Calculated properties

Crystal; Space group; Case; Functional; Result
CuGe2Zr; P4/nmm; -; DFT-r2SCAN; enthalpy of formation -0.51 eV/atom
EuPt2Si2(101) surface; I4/mmm; -; DFT-r2SCAN; γ_surf 1.19 J/m²
NaGaSiO4; R3; -; DFT-r2SCAN; "modulus of rigidity 34 GPa; Young's modulus of elasticity 88 GPa"
ZnTiN2; P21; (10-2) surface; r2SCAN+rVV10; ionization potential (IP) 4.65 eV